When a neutral Ag vacancy in Ag2CeYSe4 (C2/m) (32-atom cell) is calculated with DFT-PBEsol, the average nearest-neighbor outward relaxation at the defect site is 0.029 angstrom and the maximum displacement of a host atom from its unrelaxed position is 0.740 angstrom.
When a Ga_Si center in ScInSi₂O₇ (C2) (1 of 6 replaced) is calculated with DFT-PBEsol, the a-axis length is 6.495 angstrom, the cell parameter along the b axis is 8.709 angstrom, the unit-cell parameter c is 4.807 angstrom, the average of the 4 shortest interatomic distances from the doping site is 1.828 angstrom and the volume change per atom is 2.377 %.
When BAl₅N₆ (R3) is calculated with DFT-PBE, the calculated largest gap near EF is 4.262 eV and the calculated energy gap between occupied and unoccupied states is 4.262 eV.
Experiment gives CoSi2 (Fm-3m) a work function of 4.4 eV. We ran DFT-PBE on CaF2-type CoSi₂ (110) (9.4-Å-thick slab) and found that its work function Φ is 4.81 eV.
When the (10-10) surface of SiGe (P63mc) (10.2 Å film, hydrogen-capped) is calculated with DFT-PBEsol, the valence band maximum below the vacuum level is 4.40 eV.
When a V_Te[0] center (next to 1 Cd and 3 Hg) in ordered Cd₀.₇₅Hg₀.₂₅Se₀.₅Te₀.₅ (P3m1) (32-atom supercell) is calculated with DFT-PBEsol, the average nearest-neighbor outward relaxation at the defect site is -0.351 angstrom and the maximum displacement of a host atom from its unrelaxed position is 0.739 angstrom.
We ran rVV10 on Zr₃PtS₄Te₄ (Pm) and found that its near-Fermi-level density of states (DOS, window half-width ≈ 0.4 eV) is 0.246 states/eV per atom.
When Sb substituting for Si (site 2 of 2) in alpha-Si3N4 (P31c) (1 in 12) is calculated with DFT-PBE (remark: doubtful), the substitution energy E_sub is 6.54 eV.
We ran DFT (LDA) on an I_Te center (site 3 of 7) in ordered MoSe₀.₂₅Te₁.₇₅ (P3m1) (1 of 21 replaced) (remark: doubtful: it includes the strain energy of another functional's geometry) and found that its substitution energy E_sub is 0.12 eV.
When ordered Al₀.₅Ga₀.₅N (P-4m2) is calculated with PBE+D3(BJ), the calculated band gap is 2.82 eV.
We ran vdW-DF2 on a (100) thin film of TiSi (titanium silicide) (t ≈ 10 Å, outermost Si atoms replaced with Al) and found that its work function Φ is 3.18 eV.
When the (11-20) surface of B2NP (R3m) (8.6 Å film) is calculated with HSE06@PBE, the calculated band gap is 1.19 eV.
When a Liᵢ[0] center in Bi₂O₂Se (I4/mmm) (25-atom supercell) is calculated with DFT-PBE, the maximum displacement of a host atom from its unrelaxed position is 0.812 angstrom.
When a neutral N interstitial in rock-salt HfN (Fm-3m) (32-atom cell) is calculated with DFT-PBE, the maximum displacement of a host atom from its unrelaxed position is 0.331 angstrom.
We ran hybrid DFT (HSE06) on an As_Cd[0] center in ordered CdSnAs₀.₅P₁.₅ (C2) (32-atom supercell) (remark: doubtful: the step to a band edge, which was taken from another method's bands, may not hold here) and found that its calculated energy gap between occupied and unoccupied states is 0.000 eV.
When ordered AlAs₀.₅Sb₀.₅ (11-20) (R3m) (10.4-Å-thick slab) is calculated with DFT-PBEsol, the valence band maximum below the vacuum level is 4.99 eV.